Computed values

Q: What does r2SCAN ΔSCF on r2SCAN+rVV10 geometries give for a Sn atom (in C2H7O3Sn; bonded to 3 O, and to 2 O of the surface) of the adsorbed product of the step O-Sn(OMe)3* + H2O → O-Sn(OH)(OMe)2* + MeOH (earlier: Sn(OMe)4 monomer binds at O-H and loses OMe as MeOH) on hydroxylated (0001) surface of wurtzite ZnO with 5.6 bridging OH groups per nm² (adsorbed at an areal density of 0.92/nm²) (remark: its lab check passed, but had no case like this; the slab has an unscreened polarization field; the slab's own field lowers the top's lines by roughly 0.2 eV against the substrate's; its calibration, in a metal, may not carry over; the product may have lower forms)?
A: The Sn 3d5/2 BE (vs. E_vac of the adsorbate-free surface, one-point calibration to experiment) is 489.73 eV.